{"compound": "orthorhombic Ti3Nb13", "space_group": "Amm2, no. 38", "method": "r2SCAN", "states at the Fermi level [per eV per atom]": 1.50}
{"compound": "tetragonal LaYPd5Si2", "space_group": "P4/mmm, no. 123", "method": "r2SCAN", "states at the Fermi level [per eV per atom]": 0.34}
{"compound": "triclinic Ag4Br2Cl5", "space_group": "P-1, no. 2", "method": "r2SCAN+rVV10", "states at the Fermi level [per eV per atom]": 0.45}
{"compound": "tetragonal Fe3RhPt12", "space_group": "P4/mmm, no. 123", "method": "r2SCAN", "states at the Fermi level [per eV per atom]": 0.92}